DFT results

Q: What does LAK + defect scattering theory give for interstitial O next to a vacancy of Lu in Al2Lu (space group Fd-3m) (remark: not checked against measurements)?
A: The residual resistivity increase per at.% of defects, dilute limit is 39.9 μΩ cm per at.%.

Q: What does PBEsol + defect scattering theory give for interstitial N next to a vacancy of Al in Al3Zr (space group I4/mmm) (vacancy on the 4d Al site, in a hole beside the vacant site, D023 structure) (remark: not checked against measurements)?
A: The direction-averaged residual resistivity per atomic percent in the dilute limit is 35.3 μΩ cm per at.%.